According to r2SCAN+rVV10, the reaction [CHO2]* + MoCl5 → Cl* + [CHO2]MoCl4 at a full inhibitor layer of HCOOH (bound by HCOOH + OH* → CHO2* + H2O; 4.1 per nm²) on amorphous SiO2 with 4.1 OH per nm² (1.45 nm² cell) (remark: an unconfirmed saddle; one patch of a glass that a learned potential made; the slab has a lower form) has a Bader charge of the reacting Si atom at the transition state of 3.30 e, a Bader charge of the reacting O atom at the transition state of -1.38 e, a Bader charge of the reacting Mo atom at the transition state of 2.15 e and a Bader charge of the reacting Cl atom at the transition state of -0.69 e.